formula	symmetry	system	theory	remark	result	experimental value
WNb<sub>2</sub>CN<sub>2</sub>	P3m1	chlorine dopant on a carbon site, 1 in 4	LDA	doubtful: it includes the strain energy of another functional's geometry	substitution energy E<sub>sub</sub> 3.21 eV	-
(0001)-oriented β-Ge<sub>3</sub>N<sub>4</sub> surface	P6<sub>3</sub>/m	4.7 Å film	PBEsol	doubtful: it includes the strain energy of another functional's geometry	γ<sub>surf</sub> 2.22 J m-2	-
GaAl2P2As	Imm2	(010) surface, 3.9 Å film	PBEsol	-	valence band maximum below the vacuum level 5.63 eV	-
W<sub>2</sub>MoN<sub>3</sub>	R32	-	AM05	-	N(E) within ~0.4 eV of E<sub>F</sub> 0.534 states/eV per atom	-
(100)-oriented Pb<sub>3</sub>S<sub>2</sub>Se surface	C2/m	12.9 Å film	PW91	-	valence band maximum below the vacuum level 4.65 eV	-
ZrO2	P42/nmc	(100) surface, 5.4 Å film	PBEsol	-	EA 2.26 eV	ZrO2 (phase not stated): electron affinity 2.5 eV
(100)-oriented SnSb surface	Pmna	12.0 Å film	PBE	doubtful: it includes the strain energy of another functional's geometry	γ<sub>surf</sub> 0.30 J m-2	-
(010)-oriented PtGe<sub>2</sub> surface	Pnnm	15.7 Å film	PBE	-	N(E) within ~0.2 eV of E<sub>F</sub> 0.451 states/eV per atom	-
Mo<sub>2</sub>W<sub>2</sub>S<sub>5</sub>Se<sub>3</sub>	Cm	atomically thin sheet, 1 layer	PET-MAD-S 1.6+D3(BJ) (machine-learned potential)	-	cleavage energy E<sub>cl</sub> 0.48 J m-2	-
(111)-oriented Ru surface	Fm-3m	4.4 Å film	r2SCAN	-	N(E) within ~0.2 eV of E<sub>F</sub> 1.351 states/eV per atom	-
BaSrSnTiO6	Pmm2	-	SevenNet-l3i5 (machine-learned potential)	doubtful: the cell and its end members may not have kept one structure	mixing energy relative to Ba<sub>2</sub>SnTiO<sub>6</sub> and Sr<sub>2</sub>SnTiO<sub>6</sub> in the P4mm structure 2.532 meV/atom	-
AlOCl	Pmmn	sheet, 2 layers	r2SCAN+D4	-	valence band maximum below the vacuum level 8.22 eV	-
Au<sub>2</sub>Rb<sub>2</sub>I<sub>5</sub>Cl	Cm	-	r2SCAN	-	mean nearest-neighbour distance of I 2.658 angstrom; mean nearest-neighbour distance of Cl 2.329 angstrom	-
AuAg<sub>3</sub>Mg<sub>4</sub>	Im-3m	-	LDA	-	N(E) within ~0.4 eV of E<sub>F</sub> 0.281 states/eV per atom; mixing energy relative to MgAu and MgAg in the Pm-3m structure -4.633 meV/atom	-
WMoSeS3	P3m1	-	GW (G₀W₀@PBE)	doubtful	calculated E<sub>g</sub> 1.21 eV	-
In2AlGaP2As2	Pm	-	SevenNet-0 (machine-learned potential)	-	Hill shear modulus 25.11 GPa; Young's modulus E in the Hill approximation 66.01 GPa; mixing energy relative to InGaPAs and InAlPAs in the Pmn21 structure -1.635 meV/atom	-